Task: estimate the PBE result for a (331)-oriented surface of PbO2 (lead dioxide) (space group Fm-3m).
Answer: surface energy 0.26 J/m²

Task: estimate the r2SCAN+rVV10 result for a (311)-oriented surface of zinc-blende gallium arsenide.
Answer: surface energy 1.04 J/m²
As measured, GaAs (F-43m) has a surface energy of 0.73 J/m² (single crystal, (110) face, indentation bend fracture).

Task: estimate the r2SCAN+rVV10 result for a (010)-oriented surface of B2SiTa2 (space group Cmmm).
Answer: surface energy 0.60 J/m²

Q: What does r2SCAN+rVV10 give for the (101) surface of marcasite FeTe2 (space group Pnnm) (no spin)?
A: The surface energy is 0.89 J/m².

Q: What does r²SCAN give for the (221) surface of USi3 (space group Pm-3m)?
A: The surface energy is 1.70 J/m².

Q: What does r²SCAN give for the (110) surface of K2Pd6Sb (space group C2/m)?
A: The surface energy is 0.68 J/m².

Q: What does r2SCAN+rVV10 give for a (210)-oriented surface of LiMgPtSb (space group F-43m)?
A: The surface energy is 0.71 J/m².

Task: estimate the PBE result for a (103)-oriented surface of CsRh2Se2 (space group I4/mmm).
Answer: surface energy 0.19 J/m²

Q: What does r²SCAN give for a (10-11)-oriented surface of N2OsRe4Ti (space group P-6m2)?
A: The surface energy is 3.46 J/m².

Task: estimate the r²SCAN result for a (10-13)-oriented surface of MoN2 (molybdenum dinitride) (space group P6_3/mmc).
Answer: surface energy 2.66 J/m²

Task: estimate the r2SCAN+rVV10 result for a (111)-oriented surface of NaRuY2 (space group Fm-3m).
Answer: surface energy 0.82 J/m²

Q: What does PBE give for a (0001)-oriented surface of Au3BaGe3La2 (space group P-6m2)?
A: The surface energy is 0.67 J/m².